We ran HSE06 hybrid DFT on tetragonal V2LuYSe8 (I-4) (+1.5% (001) biaxial strain) and found that its calculated smallest direct gap is 0.884 eV.
We ran r2SCAN meta-GGA on cubic PtWHf2 (Fm-3m) and found that its volume is 17.9 Å³ per atom.
We ran DFT (PBEsol) on tetragonal Ni2RhTi (P4/mmm) and found that its magnetic moment is 0.08 μB per atom.
We ran WC on tetragonal Hg2CdMgTe4 (I-42m) (remark: doubtful: it includes the strain energy of another functional's geometry) and found that its formation energy is -0.37 eV per atom.
We ran HSE06 hybrid DFT on rhombohedral PbPd5 (R32) and found that its lowest optical phonon at the zone centre (negative if imaginary) is 62.27 cm⁻¹.
When tetragonal AlGaSc2N4 (P4/mmm) (at 4.5 GPa) is calculated with DFT (PBEsol), the calculated band gap is 0.43 eV.
We ran DFT-LDA on cubic Cr2Ti (Fd-3m) (+1% strain applied along the [111] axis) (remark: without LO-TO splitting) and found that its highest zone-center phonon is 440 cm⁻¹.
We ran DFT (PBEsol) on tetragonal Ga2MgTe4 (P-42m) and found that its bulk modulus is 32 GPa.
When orthorhombic In2PtCa (Cmcm) is calculated with r2SCAN meta-GGA, the formation energy is -0.82 eV per atom.
We ran AM05 on rhombohedral In4N3Sb (R3m) and found that its density of states within about 0.2 eV of the Fermi level is 0.194 states/eV per atom.
We ran DFT-LDA on tetragonal palladium(II) selenide (P42/mmc) (at 1.5 GPa) and found that its density of states within about 0.2 eV of the Fermi level is 0.295 states/eV per atom and its mean Fermi velocity is 2.772 10⁵ m/s.
When MnGeO3 (orthopyroxene (enstatite type), Pbca) is measured, the ordered moment is 4.27 μB (for Mn, 4.2 K, first Mn sublattice, neutron diffraction). We ran r²SCAN+rVV10 on orthorhombic manganese metagermanate (Pmma) (remark: not the ground state) and found that its density of states within about 0.2 eV of the Fermi level is 0.088 states/eV per atom, its spin polarisation near the Fermi level is 81.29 % and its largest spin moment on one atom is 4.244 μB.
When tetragonal Zn3Cd2S4Se (I-4m2) is calculated with PBE0, the bulk modulus is 67 GPa.
When MnFe2Ni (R-3m) is calculated with MACE-MPA-0 (machine-learned potential), the bulk modulus is 155 GPa.
We ran r2SCAN meta-GGA on In2Al2As3N (Amm2) and found that its calculated band gap is 0.00 eV.
We ran r²SCAN+SOC on orthorhombic FeBa2O3 (Immm) and found that its density of states within about 0.2 eV of the Fermi level is 0.164 states/eV per atom, its largest spin moment on one atom is 2.908 μB and its largest orbital moment on one atom, in size is 0.043 μB.
When Ga2NAs (R3m) (at 3 GPa) is calculated with DFT (PBEsol), the volume is 16.2 Å³ per atom.
We ran HSE06 hybrid DFT on monoclinic RhTeS2 (C2/m) (+0.8% (001) biaxial strain) and found that its lowest optical phonon at the zone centre (negative if imaginary) is 20.41 cm⁻¹.
We ran DFT (PBEsol) on TaNb2Ti2N5 (P3m1) (remark: without LO-TO splitting) and found that its highest zone-center phonon is 632 cm⁻¹.
We ran MACE-MPA-0 (machine-learned potential) on trigonal SnPAsO6 (P312) and found that its shear modulus (Hill average) is 51.42 GPa, its Young's modulus (Hill average) is 135.4 GPa, its elastic constant C11 is 259.0 GPa, its elastic constant C12 is 100.5 GPa, its elastic constant C13 is 67.03 GPa and its elastic constant C33 is 162.3 GPa.
We ran r2SCAN meta-GGA on orthorhombic Ni2PtFeB2 (Fmm2) and found that its lattice constant a is 4.417 Å, its lattice constant b is 7.300 Å, its lattice constant c is 7.259 Å, its density is 11.07 g/cm³, its mean distance to the nearest neighbour is 2.175 Å and its mean distance from Pt to its 15 nearest neighbours is 2.564 Å.
We ran DFT (PBEsol) on hexagonal Zn4NiCa (P-6m2) (fixed CaNiCu4 cell) and found that its density of states within about 0.2 eV of the Fermi level is 0.478 states/eV per atom, its Drude plasma energy (mean over directions) is 5.837 eV, its Drude plasma energy (in the basal plane) is 5.351 eV, its Drude plasma energy (along c) is 6.703 eV, its resistivity times mean free path, ρλ (mean over directions) is 10.29 10⁻¹⁶ Ω m² and its resistivity times mean free path, ρλ (in the basal plane) is 12.16 10⁻¹⁶ Ω m².
When hexagonal AlAgZr (P-6m2) (+0.75% strain applied along the [0001] axis) is calculated with HSE06 hybrid DFT, the density of states within about 0.2 eV of the Fermi level is 0.448 states/eV per atom, the mean Fermi velocity is 5.038 10⁵ m/s, the energy relative to the unstrained cell is 0.478 meV/atom and the uniaxial stress, positive in tension is 0.738 GPa.
When Ti3Mo3PtAl (R3) is calculated with PET-MAD-S 1.6 (machine-learned potential), the shear modulus (Hill average) is 85.60 GPa, the Young's modulus (Hill average) is 221.5 GPa, the elastic constant C11 is 287.6 GPa, the elastic constant C12 is 116.8 GPa, the elastic constant C13 is 130.4 GPa and the elastic constant C33 is 279.4 GPa.